Calculated properties

| Compound | Symmetry | System | Functional | Remark | Result | measured |
|---|---|---|---|---|---|---|
| ScReAl | Cmcm | (001) surface | DFT (r2SCAN) | - | surface energy per unit area 1.98 J/m^2 | - |
| Na₂Y₂B₂TeO₁₀ | P2₁/c | - | r2SCAN+rVV10 | - | magnetic moment 0.00 μ_B/atom | - |
| titanium monoantimonide (TiSb) | Fm-3m | (100)-oriented surface | DFT (r2SCAN) | - | adsorption energy of the undissociated H₂ molecule with the r²SCAN meta-GGA -0.26 eV | - |
| Rb₂ZnGeTe₄ | I-42m | - | the study of doping limits (r2SCAN, against HSE06's band edges) | - | n-type pinning energy below the CBM 0.26 eV | - |
| Hg₂BeTe₃ | Cc | - | hybrid DFT (HSE06) | - | computed band gap 1.10 eV | - |
| K₂AuI | I4₁/amd | - | r2SCAN+rVV10 | - | magnetic moment 0.00 μ_B/atom | - |
| lithium niobite (LiNbO₂) | P6₃/mmc | (0001)-oriented surface | DFT (r2SCAN) | may be polar | surface energy per unit area 2.28 J/m^2 | - |
| BiOS | Cmce | - | optB86b-vdW | - | magnetic moment 0.00 μ_B/atom | - |
| CuAu-I ordered In₀.₅Ga₀.₅As | - | - | DFT (r2SCAN) | - | ρ 5.44 g/cc; signed distance to the hull of all other phases (positive above) 24 meV atom⁻¹; cohesion energy 3.14 eV/atom | - |
| VCo₄Ga₃ | I4/mmm | - | DFT (r2SCAN) | - | E_f -0.25 eV/atom | - |
| chalcopyrite silver gallium telluride | - | temperature: 300 | DFT (r2SCAN) | - | phonon thermal conductivity along the c axis at room temperature from r2SCAN Boltzmann transport calculations 1.73 W/(m·K) | thermal conductivity 1 W/(m K) (chalcopyrite, 300 K) |
| Zn₁₅FeHf₁₆O₄₈ | P1 | - | DFT (r2SCAN) | the magnetic order is undecided | magnetic moment 0.05 μ_B/atom | - |
| zircon-type NbBO₄ | - | - | r2SCAN+rVV10 | - | ρ 5.25 g/cc; signed distance to the hull of all other phases (positive above) -68 meV atom⁻¹; cohesion energy 6.90 eV/atom | density 5.27 g/cm³ (zircon type, X-ray density) |
| Ca₂P₂S₆ | P2₁/c | - | DFT (r2SCAN) | - | magnetic moment 0.00 μ_B/atom | - |
| CuMgInTe₃ | C222₁ | (011)-oriented surface | r2SCAN+rVV10 | - | ionization energy 5.13 eV | - |
| LaCu₂Ge₂ | I4/mmm | - | DFT (r2SCAN) | - | magnetic moment 0.00 μ_B/atom | - |
| Co7Ge | Pmm2 | - | DFT (r2SCAN) | - | rigidity modulus 84 GPa; elastic modulus (E) 222 GPa | - |
| VMoO2 | R-3m | - | DFT (r2SCAN) | - | largest atomic magnetic moment 1.95 Bohr magnetons; magnetic polarization J 0.00 T; absolute DOS spin polarization at E_F 0.00 % | - |
| Pd₃Tl₂Se₂ | R-3m | - | DFT (r2SCAN) | - | B_0 54 GPa | - |
| Sc5Ni4Si6 | Immm | - | DFT (r2SCAN) | - | V/N 15.2 Å^3/atom | - |
| GeSi₂O₆ | C2 | - | DD-r2SCANH with spin-orbit coupling | - | computed band gap 9.32 eV | - |
| Ag16GaAl15Te8Se24 | P1 | - | HSEsol | - | magnetic moment 0.00 μ_B/atom | - |
| NaCu₉Si₃ | C2/m | (001)-oriented surface | DFT (r2SCAN) | - | adsorption energy of the undissociated CH₄ molecule with the r²SCAN meta-GGA -0.12 eV | - |
| Zr₃Si₂ | P4/mbm | (100)-oriented surface | r2SCAN+rVV10 | - | surface energy per unit area 2.40 J/m^2 | - |
| HfPtZn | Cmcm | neutral Zn monovacancy (V(Zn)) | DFT-PBEsol | - | vacancy-induced change in total magnetic moment 0.00 Bohr magnetons | - |
| Mg3Zn12SnTe16 | I-4m2 | (001) surface | DFT (r2SCAN) | - | surface energy per unit area 0.38 J/m^2 | - |
| CaNd₂Te₄ | I-42d | - | r2SCAN+rVV10 | - | B_0 50 GPa | - |
| Ho₃Co₂Ge₄ | C2/m | - | DFT (r2SCAN) | - | B_0 102 GPa | - |
| Sc₂CuAl₃ | R-3m | - | DFT (r2SCAN) | - | E_form of the lowest-energy stoichiometric antisite pair 0.19 eV | - |
| NdNi₃Ga₂ | P-62m | (10-10)-oriented surface | DFT (r2SCAN) | on (10−10), S next to Ga and Nd, H to Ni | dissociative chemisorption energy of H₂S with fragments on neighbouring sites at the r²SCAN level -1.94 eV | - |
| CoRuO₄ | Cmmm | - | DFT (r2SCAN) | - | E_f -1.19 eV/atom | - |
| CsCl-type osmium monosilicide | - | - | DFT (r2SCAN) | - | ρ 14.33 g/cc; signed distance to the hull of all other phases (positive above) 30 meV atom⁻¹; cohesion energy 6.70 eV/atom; DOS(E_F) 0.13 per eV per atom | density 13.98 g/cm³ (CsCl type) |